DFT results

Within DFT-r2SCAN, a (102)-oriented Ir₅Mo₃ surface in Amm2 is found to have a surface energy per unit area of 3.25 J m-2.
Within DFT-PBEsol, a (010)-oriented BiZr₂Sc surface in Cmcm is found to have a surface energy per unit area of 0.80 J m-2.